First-principles data

Crystal, Space group, System, Functional, Remark, Result, observed
SOD-MgO, -, -, SevenNet-l3i5 (machine-learned potential), -, formation energy from the elements -2.57 eV per atom, MgO (Fm-3m): formation enthalpy -601 kJ/mol (298 K)
LaFeSi, P4/nmm, uniaxial strain ∥ [110]: -1%, DFT-PBEsol, -, lowest ω_opt(Γ) (< 0 if imaginary) 96.95 cm^-1, -
CuSnO2, Pmm2, -, rev-vdW-DF2, -, formation energy from the elements -0.96 eV per atom, -
cubic BaZrO3, Pm-3m, -1.6% uniaxial strain along [110], DFT-PBEsol, -, conduction-band effective mass 0.46 mₑ, -
MnPdCoPt5, Pmm2, -, DFT-PBEsol, -, net magnetization 0.80 μB/atom, -
Nb2CoInS2, Pm, biaxially strained by -1.5% in the (001) plane, DFT (LDA), -, theoretical bandgap 0.00 eV, -
MoSiO4, Cmmm, on the lattice of MoGeO4, DFT-r2SCAN, -, net magnetization 0.00 μB/atom, -
K2NaGaP2, Ibam, uniaxial strain ∥ [010]: -3%, DFT-PBE, -, distance from P to its farthest first-shell neighbor 2.475 Å; mean ε_trans 0.990 %, -
TiO2, Fd-3m, -, DFT-PBEsol, without LO-TO splitting, highest phonon wavenumber at q = 0 (without LO–TO splitting) 993 cm^-1, "TiO2 (rutile, P42/mnm): highest zone-centre phonon 826 cm⁻¹ (B2g, highest Raman-active mode)"
ordered Hf0.5Zr0.5C, P4/nmm, -, DFT-r2SCAN, doubtful: it includes the strain energy of another functional's geometry, formation energy from the elements -1.12 eV per atom, -
PbAs2S4, Pnma, -, HSE06@PBE, -, "theoretical direct gap E_g,dir 1.560 eV", -
KLaCr2O6, P4/mmm, external pressure of 2 GPa, PET-OMat-S (machine-learned potential), -, cell volume per atom 11.5 Å³/atom, -
DyFeCo4, P-6m2, biaxially strained by +0.5% in the (0001) plane, DFT-PBEsol, -, cell volume per atom 13.2 Å³/atom, -
Cu2NF, P-4m2, -, PBE+D3(BJ), -, density of electronic states g(E) within roughly 0.2 eV on either side of the Fermi level 0.325 states/eV per atom; average Fermi velocity 3.480 10⁵ m/s, -
MgMnO2, Cm, -, DFT-PBE, not the ground state, cell volume per atom 11.2 Å³/atom, -
NbP, I4_1md, uniaxial strain ∥ [001]: +3%, DFT-PBE, -, strain-induced change in total energy 8.688 meV atom⁻¹; uniaxial stress σ (positive in tension) 5.628 GPa, -
CaAgAs, P6_3/mmc, using the CaAuAs cell parameters, DFT-PBEsol, without LO-TO splitting, highest phonon wavenumber at q = 0 (without LO–TO splitting) 224 cm^-1, -
zinc blende AlSb, -, uniaxial strain ∥ [001]: +1.5%, DFT-PBEsol, -, lowest ω_opt(Γ) (< 0 if imaginary) 308.5 cm^-1; mean electronic dielectric constant ε_∞ 12.06, unstrained AlSb (F-43m): electronic permittivity 10.2 (optical dielectric constant)
Fe3CoPdNi, Amm2, uniaxial strain ∥ [001]: +1.5%, DFT-PBEsol, -, density of electronic states g(E) within roughly 0.2 eV on either side of the Fermi level 0.855 states/eV per atom; electron spin polarization in an energy window around E_F -55.35 %; largest on-site spin moment 2.774 μB; strain-induced change in total energy 1.009 meV atom⁻¹; uniaxial stress σ (positive in tension) 1.833 GPa, -
IrWO5, Amm2, -, DFT-PBEsol, -, formation energy from the elements -1.45 eV per atom, -
defect chalcopyrite ZnGa2S4, -, biaxially strained by -1% in the (001) plane, PET-OMAD-S+D3(BJ) (machine-learned potential), -, cell volume per atom 19.4 Å³/atom, -
RuCu3, P-6m2, -, optB88-vdW, -, theoretical bandgap 0.00 eV, -
SrPbTi2O6, P4/mmm, -, DFT-HSE06, -, "theoretical direct gap E_g,dir 3.414 eV", -
MoN, I4/mmm, -, r2SCAN+D3(BJ), -, formation energy from the elements -0.29 eV per atom, "MoN (phase not stated): formation enthalpy -17 kcal/mol, or -0.369 eV/atom"
SiO2, Pna21, -, DFT-PBE, -, conduction-band effective mass 0.55 mₑ, "SiO2 (amorphous): electron mass 0.5 m_e (film, tunnelling effective mass, thermally grown thin oxide, Fowler-Nordheim tunnelling)"
BiSbSTe2, R3m, biaxially strained by -2% in the (0001) plane, DFT (LDA), -, cell volume per atom 28.1 Å³/atom, -
In3GaSe2S2, P3m1, biaxially strained by +1.5% in the (0001) plane, DFT (LDA), doubtful: the gap is so narrow that the bands may be inverted, conduction-band effective mass 0.17 mₑ, -
MnPS3, -, two-dimensional (2D) nanosheet, WC, not the ground state, work function φ 5.10 eV, -
Fe2HfSi2, Pbcm, biaxially strained by -1.5% in the (100) plane, DFT-PBE, doubtful, strain-induced change in total energy 8.035 meV atom⁻¹, -
tetragonal rutile VO2, -, external pressure of 2.5 GPa, DFT-r2SCAN, -, (V − V_0)/V_0 -0.934 %, -
Ge4SSeTe2, -, "two-dimensional (2D) nanosheet, in-plane ε_xx = ε_yy = +1.6%", rev-vdW-DF2, -, average nearest-neighbor distance 2.608 Å; thickness between the outermost atoms 8.560 Å; shortest Te–neighbor distance in the first coordination shell 2.759 Å; distance from Te to its farthest first-shell neighbor 2.832 Å, -
CdHgTe2, P-4m2, -, RPBE, -, Hill-averaged shear modulus G_H 10.41 GPa; isotropic Young's modulus in the Voigt–Reuss–Hill (VRH) scheme 27.72 GPa; elastic stiffness c11 49.15 GPa; elastic stiffness c12 13.31 GPa; elastic stiffness c13 22.07 GPa; elastic stiffness c33 34.70 GPa, -